First-principles data

AsSn2Te [R-3m] was studied in RPBE (remark: on (0001)), where its zero-charge potential calculated with the RPBE functional equals 0.04 V and its RPBE electric double-layer capacitance equals 13.0 μF/cm².

Within r2SCAN, HI5Mo3O [C2/c] is found to have a computed E_g (freestanding monolayer) of 2.06 eV.